Task: estimate the optB88-vdW result for BaAg2As2 (I4/mmm) (-0.8% uniaxial strain along [001]).
Answer: electronic density of states near the Fermi level (within about 0.2 eV) 0.393 states/eV per atom, energy difference ΔE with respect to the unstrained lattice 0.179 meV per atom and axial stress under uniaxial loading (tensile positive) -0.347 GPa

Task: estimate the rSCAN result for ordered ScTe0.5Se0.5 (P4/mmm).
Answer: electronic density of states near the Fermi level (within about 0.2 eV) 0.699 states/eV per atom and mean carrier speed at the Fermi energy 5.544 10⁵ m/s